tetragonal Au₃YO₆ in I4₁/a | r2SCAN meta-GGA | average volume per atom 14 Å³/atom
Ge3Se7 in P1 | r²SCAN+rVV10 | average volume per atom 27 Å³/atom
orthorhombic Ga₃Cd₂P₃Se₂ in Pca2₁ | r²SCAN+rVV10 | average volume per atom 23 Å³/atom
tetragonal CuYbO₂ in P4/mmm | r2SCAN meta-GGA | shear modulus G 63 GPa | elastic modulus (E) 166 GPa
tetragonal Cu₅Si₃ in I4/mcm | r2SCAN meta-GGA | average volume per atom 13 Å³/atom
orthorhombic NbAgSrO₄ in Cmme | r2SCAN meta-GGA | formation energy -2.5 eV atom⁻¹
MgAl2GeO6 in R-3 | r2SCAN meta-GGA | average volume per atom 9 Å³/atom
In2N in R3m | r2SCAN meta-GGA | formation energy 0.0 eV atom⁻¹